DFT results

Formula & Case & Method & Remark & Ground-state Bader charge of N [e] & Bader atomic charge q(N) in the core-hole final state, hole charge counted [e] \\
\hline
β-Si3N4(0001) with 6.0 NH2 and 6.0 NH per nm² & surface N atom (bonded to 2 H and Si, and to In of the adsorbate; donating an H bond to N; level with the adsorbate-free surface's top heavy atom) beside the adsorbed product of the step N-H* + InMe3 → N-InMe2* + CH4, coverage 0.67 per nm² & r2SCAN on r2SCAN+rVV10 geometries & the product may have lower forms & -1.59 & -1.43 \\